Computed values

Within PBEsol, TiTaCo6 in P4/mmm, No. 123 (uniaxial [100] strain of -1.5%) is found to have a c of 7.153 Å, a mass density of 10.71 g/cm³, an average nearest-neighbor distance ⟨d_NN⟩ of 2.493 Å, a d_min(Ta–first shell) of 2.512 Å, a longest Ta–X distance (X = first-shell neighbor) of 2.553 Å and an average transverse strain of 0.544 %.